{"compound": "C at the Ga site near the SiO₂-on-GaN polar-face interfaces", "system": "Ga-face GaN(0001)/SiO₂, interface no. 1, 3.7 Å on the GaN side", "method": "TASK", "remark": "one site in one model; one charge is only metastable; the same calculation in HSE06 missed its lab check", "transition level above valence band of GaN (+2/+1) [eV]": -0.20}
{"compound": "an N vacancy near the interface of Al2O3 on GaN(0001)", "system": "0.9 Å into the GaN from interface 2, the N face, (000-1), of GaN against Al2O3", "method": "TASK", "remark": "one site in one model; one charge is only metastable; the same calculation in HSE06 missed its lab check", "transition level above valence band of GaN (0/-1) [eV]": 3.54}
{"compound": "a Si dangling bond (backed by three N) with added SH near the interface of Si3N4 on the polar faces of GaN", "system": "1.0 Å into the amorphous Si3N4 from interface 2, the N face, (000-1), of GaN against Si3N4", "method": "HISS", "remark": "one site in one model; a metastable level in HSE06; the glass itself may hold the carrier; a lower structure may be missing; the passivant also bonds to other atoms; the passivant doesn't stay bonded at the defect; the defect moves or rebonds away from this site; the same calculation in HSE06 missed its lab check", "transition level above valence band of GaN (+3/+2) [eV]": 0.71}
{"compound": "O on N's site with added H near the interface of Al2SiO5 on GaN(0001)", "system": "Ga-face GaN(0001)/Al₂SiO₅, interface no. 1, 4.1 Å on the GaN side", "method": "DFT-r2SCAN", "remark": "one site in one model; one charge is only metastable; its depth differs with its charge; the same calculation in HSE06 missed its lab check", "transition level above valence band of GaN (+2/+1) [eV]": 2.86}
{"compound": "H interstitial near the HfO₂/GaN(0001) interface", "system": "z = 4.6 Å into the a-HfO₂ from interface 2, GaN N face (000-1) against amorphous HfO₂, coordination 1 O (q = +1) and 3 Hf (q = -1)", "method": "DFT-HSE06", "remark": "one site in one model; one charge is only metastable; the H stays a proton, with its electrons on the stack's own atoms; not converged with the cell's size; this method missed its lab check", "transition level above valence band of GaN (+1/0) [eV]": 3.74, "transition level below conduction band of GaN (+1/0) [eV]": -0.53, "transition level above valence band of amorphous HfO2 (+1/0) [eV]": 4.65, "transition level below conduction band of amorphous HfO2 (+1/0) [eV]": 0.90}